{"formula": "WBO4", "sg": "I41/a", "xc": "r2SCAN+U", "enthalpy of formation [eV per atom]": -2.13}
{"formula": "Ag1 In1 Se4 Zn2", "sg": "P3m1, #156", "xc": "HSEsol", "enthalpy of formation [eV per atom]": -0.65}
{"formula": "Ba1 Sb2 V2", "sg": "P21/m, #11", "xc": "r²SCAN", "enthalpy of formation [eV per atom]": -0.60}
{"formula": "As2 La1 Ti1", "sg": "P21/m, #11", "xc": "r2SCAN+rVV10", "enthalpy of formation [eV per atom]": -1.18}
{"formula": "Mn2AuS3", "sg": "Ibam", "xc": "r²SCAN", "enthalpy of formation [eV per atom]": -0.66}
{"formula": "Al5 Mn6 Pd7", "sg": "P-62m, #189", "xc": "r²SCAN", "enthalpy of formation [eV per atom]": -0.56}
{"formula": "ordered NiTe0.5S0.5", "sg": "P-3m1, #164", "xc": "r2SCAN+rVV10", "enthalpy of formation [eV per atom]": -0.26}
{"formula": "Fe2ScSbS5", "sg": "P21", "xc": "r2SCAN+rVV10", "enthalpy of formation [eV per atom]": -0.72}
{"formula": "Bi1 Mo1 O5 Sm1", "sg": "P4/m, #83", "xc": "r2SCAN+rVV10", "enthalpy of formation [eV per atom]": -2.34}
{"formula": "O16 Rh5 V3", "sg": "Cmmm, #65", "xc": "r2SCAN+rVV10", "enthalpy of formation [eV per atom]": -1.64}
{"formula": "Cu6In", "sg": "R-3m", "xc": "r²SCAN", "enthalpy of formation [eV per atom]": 0.00}
{"formula": "Co1 Mg1 Te3", "sg": "Pmn21, #31", "xc": "r2SCAN+rVV10", "enthalpy of formation [eV per atom]": -0.47}
{"formula": "Os1 Re3 Zr2", "sg": "P63/mmc, #194", "xc": "r²SCAN", "enthalpy of formation [eV per atom]": -0.44}
{"formula": "CsVSe2", "sg": "I4122", "xc": "r2SCAN+rVV10", "enthalpy of formation [eV per atom]": -0.93}
{"formula": "La3ZrS5", "sg": "C2/m", "case": "no spin", "xc": "r2SCAN+rVV10", "enthalpy of formation [eV per atom]": -2.32}
{"formula": "Fe8 Ta1 Ti7", "sg": "Pm-3m, #221", "xc": "r²SCAN", "enthalpy of formation [eV per atom]": -0.20}
{"formula": "Au1 In1 Mo1 S4", "sg": "P2, #3", "xc": "r2SCAN+rVV10", "enthalpy of formation [eV per atom]": -0.62}
{"formula": "Ga1 Ge1 O3", "sg": "P-31m, #162", "xc": "r²SCAN", "enthalpy of formation [eV per atom]": -1.82}
{"formula": "As2O5", "sg": "C2/c", "observed": "As2O5 (P212121): formation enthalpy -921 kJ/mol (298 K)", "xc": "r2SCAN+U", "enthalpy of formation [eV per atom]": -1.24}
{"formula": "In4C3PH11F12", "sg": "Cm, #8", "xc": "r²SCAN", "enthalpy of formation [eV per atom]": -1.53}
{"formula": "Fe1 Hg1 Sn2", "sg": "P-3m1, #164", "xc": "r²SCAN", "enthalpy of formation [eV per atom]": 0.19}
{"formula": "Ag1 Al3 O5", "sg": "P-3m1, #164", "xc": "r²SCAN", "enthalpy of formation [eV per atom]": -2.77}
{"formula": "As1 C5 Mn2 Ti4", "sg": "P63/mmc, #194", "xc": "GGA-PBEsol", "enthalpy of formation [eV per atom]": -0.66}
{"formula": "Mn2 Sb4 Zn3", "sg": "P21, #4", "xc": "r2SCAN+rVV10", "enthalpy of formation [eV per atom]": -0.06}